Simulation summary

According to mBEEF, a neutral Si-on-Sn antisite (site 1 of 3) in Sn3Si5 (space group Pmm2) (32-atom cell, Si-rich) (remark: doubtful: it includes the strain energy of another functional's geometry) has an energy of formation of 0.3 eV.
According to r2SCAN meta-GGA, RhRuTaGe(100) surface (space group I-4m2) (8.0 Å film) has an average nearest-neighbor distance of 2.646 Å, a z_max − z_min of the slab's atomic positions of 6.186 Å and a shortest interatomic distance of 2.618 Å.